Calculated properties

Calculations on SrZnOTe in P63mc (+1.5% biaxial strain in the (10-10) plane, other dimensions held) with r2SCAN+D3(BJ)-ATM yield a theoretical lowest direct bandgap of 2.305 eV.
Calculations on SnMgPb2Se4 in P2/m, #10 (uniaxial [010] strain of +2.25%) with r²SCAN yield a maximum first-shell Se–neighbour separation r_max of 3.146 Å and a mean ε_trans of -0.658 %.
With r2SCAN+D3(BJ), we obtain for MgNaRbO2 in C2/c, #15 (15 GPa) an average ε∞ of 2.881 and a static refractive index n(0) averaged over directions of 1.697.
Calculations on GaIn4AsSb4 in R3m, #160 (1.5 GPa) with PET-OMat-S (machine-learned potential) (remark: without LO-TO splitting) yield an ω_max(Γ) of 205 cm^-1.
Calculations on HgAu2SiS2Se2 in C2, #5 with r²SCAN yield a cell volume per atom of 25.8 Å³/atom.
With GGA-PBEsol, we obtain for PtNbSi in Pnma, #62 (remark: without LO-TO splitting) an ω_max(Γ) of 430 cm^-1.
Calculations on Ba5PbSr2Ta4O18 in P-6 with r2SCAN+rVV10 (remark: doubtful: the cell and its end members may not have kept one structure) yield an E_mix (ref. Ba3SrTa2O9 and Pb3SrTa2O9, both P63/m) of 9.073 meV atom⁻¹.
Calculations on La3Zn in P4/mmm with r²SCAN yield a crystal density of 6.297 g/cc, a mean NN distance of 3.360 Å, a cell parameter a of 3.792 Å, a length of lattice vector c of 8.842 Å and a Zn-site bond length averaged over the 8 nearest neighbours of 3.230 Å.